Simulation summary

Task: estimate the PBEsol+SOC result for CuSn2 [Fm-3m] (remark: doubtful).
Answer: density of states within about 0.2 eV of the Fermi level 0.484 states/eV per atom and mean Fermi velocity 10.49 10⁵ m/s

Task: estimate the RS-DDH result for Cl6Mo [P-31m].
Answer: calculated band gap 2.34 eV

Q: What does DFT (r2SCAN) give for hcp Cd [P63/mmc] (at 3 GPa) (remark: doubtful)?
A: The mean Fermi velocity is 12.70 10⁵ m/s.

Task: estimate the DFT (r2SCAN) result for Mg2Se4Sn [Cmc21].
Answer: mean electron effective mass 0.36 electron masses

Q: What does hybrid DFT (HSE06) give for WCo3Si5 [I-4m2]?
A: The calculated band gap is 0.00 eV.

Q: What does DFT (r2SCAN) give for LaSnZr2 [Cmcm]?
A: The elastic Debye temperature is 238.2 K.

Q: What does DFT (LDA) give for I4InNa2Tl [Imma] (remark: doubtful: it includes the strain energy of another functional's geometry)?
A: The formation energy is -1.18 eV per atom.

Q: What does DFT-PBEsol give for MoNb2NiTi2 [P4mm] ((110) plane strained biaxially by +3%)?
A: The density of states within about 0.2 eV of the Fermi level is 1.020 states/eV per atom, the energy relative to the unstrained cell is 13.48 meV/atom and the mean in-plane stress, positive in tension is 4.581 GPa.

Q: What does DFT (r2SCAN) give for Ni3Cu7 [C2/m] (+3% biaxial strain in the (010) plane)?
A: The lattice constant a is 13.13 Å, the lattice constant b is 3.398 Å, the lattice constant c is 5.158 Å, the density is 9.154 g/cm³, the mean distance to the nearest neighbour is 2.480 Å and the shortest distance from Ni to its first shell of neighbours is 2.472 Å.

Q: What does DFT (r2SCAN) give for AlAs2GaIn2Sb2 [Cm] (uniaxial [001] strain of +1.6%)?
A: The energy relative to the unstrained cell is 1.794 meV/atom and the uniaxial stress, positive in tension is 1.276 GPa.

Q: What does PET-OMat-S (machine-learned potential) give for La3Cu [Imm2] (remark: without LO-TO splitting)?
A: The highest zone-center phonon frequency is 112 cm⁻¹.

Task: estimate the DFT-PBEsol result for Cs3Na3Sb2 [P3m1].
Answer: calculated smallest direct gap 0.310 eV